Computed values

HSE06 predicts that trigonal TiSiC2 (#156) (-1% uniaxial strain along [0001]) has a computed smallest direct gap of 2.253 eV.
PBE+D3(BJ) predicts that hexagonal WMoS2Se2 (#187) has an effective mass of electrons of 0.63 m0.
PBE predicts that trigonal Cs2AgGaCl6 (#164) (+0.8% uniaxial strain along [0001]) has a frequency of the lowest Γ-point optical mode (negative values denote imaginary frequencies) of 32.67 cm^-1.
PBE gives rhombohedral TaV2MoSe6 (#146) a magnetization M of 0.3 μB per atom.
HSE06 gives orthorhombic ZrHf3O8 (#21) a computed smallest direct gap of 5.899 eV.
LDA gives cubic MnPd2Sb (#225) (on the lattice of MnCo2Sb) a computed electronic band gap of 0.0 eV.
PBE gives PdCoO2 delafossite a mean Fermi velocity ⟨vF⟩ of 4.256 10⁵ m/s.
GW (G₀W₀@LDA) gives tetragonal HfO2 (#137) (-2.4% biaxial strain in the (001) plane) a computed electronic band gap of 6.5 eV. When unstrained HfO2 (monoclinic, P21/c) is measured, the band gap is 6.0 eV (approximate).
PBEsol predicts that monoclinic InGa2Al2N5 (#8) (+2.4% uniaxial strain along [001]) has an average volume per atom of 12 A^3/atom.
PBE predicts that Ba3Zr2O7 (I4/mmm) has a computed smallest direct gap of 3.283 eV.
PBEsol gives rhombohedral SnSi6Ge7 (#146) (+1.6% biaxial strain in the (0001) plane) (remark: doubtful: the gap is so narrow that the bands may be inverted) a harmonic average of the effective mass of holes over crystal directions of 0.114 m0.
r²SCAN gives monoclinic MgCd2ZnTe4 (#6) an effective mass of electrons of 0.12 m0.
PBE gives tetragonal EuPd2Ge2 (#129) (at 12 GPa) a largest single-site spin moment (m_max) of 6.450 μ_B.
MACE-MPA-0+D3(BJ) (machine-learned potential) gives In4SeS3 (P-3m1) (P-3m1 order with 0% unlike pairs) an average volume per atom of 28 A^3/atom.
PBEsol gives orthorhombic Si2Al3 (#71) (remark: doubtful) a lattice constant c of 13.47 Å.
PBEsol predicts that tetragonal CoPdGe (#129) has a magnetization M of 0.2 μB per atom.